DFT results

Compound	Symmetry	System	Method	Ionization potential [eV]
ZrPtSn	F-43m	(100) surface, ending in Pt over ZrSn, from the bulk band edges	r2SCAN meta-GGA	5.0
(10-10)-oriented RhSrTeO6 surface	P-31c	top layer Te (out of RhTe), then half a layer of O, half a layer of O, Rh (out of RhTe) and Sr2O4, from the bulk band edges	HSE06 hybrid DFT	7.2
BiSbTe3	R3m	(0001) surface, ending in Te over Sb, from the bulk band edges	HSE06 hybrid DFT	4.9
(100)-oriented AgNa2As surface	Cmcm	top layer Na, then AgAs, from the bulk band edges	r2SCAN meta-GGA	2.8
(0001)-oriented ZrCu3Cs2F12 surface	R-3m	top layer Cs, then 3 F, from the bulk band edges	HSE06 hybrid DFT	8.0
(201)-oriented lanthanum(III) sulfide surface	Pnma	top layer La (out of LaS), then half a layer of S, S (out of LaS), S, La (out of LaS), S, half a layer of S, S (out of LaS) and 4 La, from the bulk band edges	r2SCAN+rVV10	5.2
CsPbPSe4	Pnma	(010) surface, ending in half a plane of Se over CsPbPSe2, from the bulk band edges	r2SCAN+rVV10	5.3
(100)-oriented InMgBr3 surface	Pnma	top layer In, then Br, Br, Mg, In, Br, Br and Mg, from the bulk band edges	r2SCAN+rVV10	4.8
(001)-oriented Rh2BaGe4S6 surface	Pbca	top layer GeS, then Ge, from the bulk band edges	HSE06 hybrid DFT	5.6
(110)-oriented PdBaS2 surface	Cmcm	top layer Ba, then S, from the bulk band edges	r2SCAN+rVV10	3.5
(100)-oriented RuSbS surface	P2_1/c	top layer S, then Ru, from the bulk band edges	HSE06 hybrid DFT	5.4
(001)-oriented Be5Te3Se2 surface	I-4m2	top layer half a layer of Be, then Se, Be and Te, from the bulk band edges	HSE06 hybrid DFT	5.6
Na2CdCl4	Pbam	(010) surface, ending in Cl over Cd, from the bulk band edges	r2SCAN meta-GGA	7.8
BaSbF5	Pbcm	(011) surface, ending in F over F, F, F and SbF, from the bulk band edges	r2SCAN meta-GGA	6.9
(11-20)-oriented cesium nickel trichloride surface	P6_3/mmc	top layer Cl, then CsNiCl, from the bulk band edges	r2SCAN+U+rVV10	7.2
(10-11)-oriented PdGeF6 surface	R-3	top layer half a layer of Pd, then F, from the bulk band edges	r2SCAN meta-GGA	9.4